formula & symmetry & case & functional & remark & result \\
\hline
Ti₂IrGe₂ & P4/mnc & (1 0 0) surface, 6.4 Å thin film & r2SCAN & - & D(E) averaged from about 0.2 eV below to about 0.2 eV above EF 0.587 states/eV per atom \\
Sc₃S₄ & Cmmm & Bi_Sc center (site 2 of 2), site fraction 1/12 & r2SCAN & - & D(E) averaged from about 0.4 eV below to about 0.4 eV above EF 0.323 states/eV per atom \\
K₃Cl₂I & P3̄m1 & (112̄0) surface, 11.4 Å thin film & HLE16 & - & E_vac − E_VBM 6.22 eV \\
Ag₃Cu₂Al₃ & R3m & (112̄0) surface, 4.2 Å thin film & BEEF-vdW & doubtful: it includes the strain energy of another functional's geometry & surface energy per unit area 0.99 J m-2 \\